Computed values

The etch step (*O)3Si(OH) + HF(g) + HF(g) → (*O)2SiF(OH) + *OH + HF(g) (HF breaking the Si-O back bond, with a second HF as the proton's relay) on amorphous SiO2 with 1.4 free OH per nm² (at the Si that starts bonded to O at 1.62, O at 1.64, O at 1.64 and O at 1.66 Å, whose 1.66 Å bond breaks, 1.45 nm² cell) was studied in r²SCAN+rVV10 (remark: not checked against measurements; one patch of a glass that a learned potential made; one site of one small amorphous model; other bonds change too; the surface is metastable, as it has a lower form), where its ΔE_rxn with reactants and products at infinite separation equals -2.25 eV, its reaction energy from separated reactants to adsorbed products equals -2.87 eV and its desorption energy of the gas-phase product equals 0.63 eV.
Within ωB97X-D3(BJ), gaseous BBr3(NCMe)⁻ (doublet, anion of: (acetonitrile)tribromoboron) is found to have an energy of zero-point vibrations of 1.426 eV.
Within r²SCAN+rVV10, the etch step *ZnF + HF(g) → *ZnF-F + H (on 1 O) (HF splitting its H-F bond) on fluorinated wurtzite ZnO(0001), with 5.6 bridging F per nm² (site containing one O initially bound to Zn atoms 1.93, 1.93, 1.93 and 1.98 Å away, 1.08 nm² slab cell) (remark: the polar slab has an unscreened field) is found to have a Zn-F distance at the transition state (a bond that the reaction forms) of 2.40 Å, a fluorine–hydrogen separation in the transition state for the bond that breaks of 1.14 Å and a lower bound on the imaginary frequency of the transition state of 313 cm⁻¹.
Within transition-state theory on PBE0-D3(BJ) on r²SCAN+rVV10 geometries, one Xe atom in SiCO glass without hydrogen (carbon content 9 at.%, represented by Si₄₂C₁₀O₆₄) (remark: not checked against measurements; the glass is a bond-switching model; uncertain by an order of magnitude or more; a real film may be far more permeable; in some cells the top is approximate, as no saddle converged) is found to have a log10 permeability in mol/(m s Pa) at 200 °C (dilute-gas limit, median of 5 cells) of -34.8, a log10 permeability in mol/(m s Pa) at 400 °C (dilute-gas limit, median of 5 cells) of -28.7 and a log10 permeability in mol/(m s Pa) at 900 °C (dilute-gas limit, median of 5 cells) of -22.5.
An O atom (bonded to 1 In and 2 Ga; 2.73 Å from the defect) at an O vacancy holding two H (charge +2; as one H on metal and a hydroxyl; the missing O was bonded to 2 In and 2 Zn; nearest metals In at 1.9 Å, In at 2.1 Å, Zn at 2.4 Å, Zn at 3.1 Å and Ga at 3.6 Å) in amorphous InGaZnO₄ with a low mass density of 5.53 g cm⁻³ was studied in r²SCAN (remark: such values missed their lab check; a learned potential made the glass), where its C_Q(¹⁷O) equals 5.74 MHz and its η_Q equals 0.22.
Within RPBE + Boltzmann transport with electron-phonon scattering, B2 MgAg (Pm-3m) (remark: the same calculation in r2SCAN missed its lab check on Hall coefficients for a constant mean free path) is found to have a low-field ordinary Hall constant at 295 K (positive if hole-like) of 0.189 ×10⁻¹⁰ m³/C and a phonon-limited Hall mobility μ_H at 295 K of 4.8 cm2/V·s.
Within a mean-field microkinetic model on RPBE//rev-vdW-DF2 (worse than guessing on published processes), the Ir(CH₂CHCH₂)₃/purge/AlH₃(N(CH₃)₃)/purge sequence for thermal IrAl ALD on Al/Ir-terminated IrAl(110) (doses: 10 Pa for 2 s then 100 Pa for 10 s, with 5 s purges) (remark: this model missed its lab check; the model has no sink for the precursor's carbon, so any that stays limits growth; the cycles deposit an excess of the co-reactant's metal, with solid C favoured; the co-reactant alone keeps depositing its own metal) is found to have a net Al deposition per ALD cycle at 100 °C of 2.5 atoms/nm², a net Ir deposition per ALD cycle at 100 °C of 0.00 atoms/nm², a net Al deposition per ALD cycle at 200 °C of 2400 atoms/nm², a net Ir deposition per ALD cycle at 200 °C of 0.00 atoms/nm², a net Al deposition per ALD cycle at 300 °C of 250000 atoms/nm² and a net Ir deposition per ALD cycle at 300 °C of 0.00 atoms/nm².
The Nb_Si defect in silicon (Si) (defect charge +1, Nb in a relaxed off-site position, scattering by free carriers excluded, 1e20 defects per cm³) was studied in PBEsol (partly with r²SCAN force constants) + T-matrix and Boltzmann transport (remark: the same calculation in r2SCAN missed its lab check on dopants that give free carriers; from a small supercell, whose images affect the defect strongly), where its avg. phonon-defect scattering rate (ΔM only, f = 1 THz) equals 0.20 ns⁻¹, its avg. phonon-defect scattering rate (ΔM only, f = 1.5 THz) equals 1.4 ns⁻¹, its avg. phonon-defect scattering rate (ΔM only, f = 2 THz) equals 7.4 ns⁻¹, its avg. phonon-defect scattering rate (ΔM only, f = 3 THz) equals 160 ns⁻¹, its avg. phonon-defect scattering rate (ΔM only, f = 4 THz) equals 54 ns⁻¹ and its avg. phonon-defect scattering rate (ΔM only, f = 6 THz) equals 42 ns⁻¹.
Within r²SCAN on r²SCAN+rVV10 geometries, (Sc_Ga, V_N) defect pair at the 180° domain wall parallel to (213̄0) in hexagonal wurtzite GaN (IDB* structure, kink-kink separation 2.5 cells, kink-mediated wall motion using the existing kinks, charge q = +1, defect at (0.333, 0.667, 0) + (0.333, 0.667, -0.5) in nonpolar-parent fractional coordinates, areal density 1/(87 Å²) on the wall) (remark: not checked against measurements; uncorrected for its images' field, which can attract the wall) is found to have an E_bind (defect–wall, positive when attractive) of 0.417 eV and an absolute domain-to-domain energy difference of the defect of 0.037 eV.
Within rev-vdW-DF2//r²SCAN+rVV10, the reaction 1/2 F2(g) → F(surface) on Cu(110) surface carrying 16.7 adsorbed fluorine atoms per nm², with no termination before adsorption (cell area 0.72 nm²) (remark: r2SCAN+rVV10 missed its lab check; a rebuilt layer, which a real surface needn't reach) is found to have a mean energy change of the reaction on going from zero to this coverage of -2.64 eV and a mean ΔE_rxn from 11.2 nm⁻² up to this coverage of -2.32 eV.
Within PBEsol + defect scattering theory, W vacancy in W5Si3 (I4/mcm) (the 4b W site) (remark: not checked against measurements; spin-orbit coupling would change it) is found to have an orientationally averaged specific residual resistivity (dilute limit) of 45.5 μΩ cm per at.%.
F⁻ production by DEA to gas-phase AlFCl with AlCl as the neutral fragment was studied in B2GP-PLYP-D3(BJ)//ωB97X-D3(BJ) (remark: not checked against measurements), where its 0 K thermochemical threshold energy equals 1.28 eV.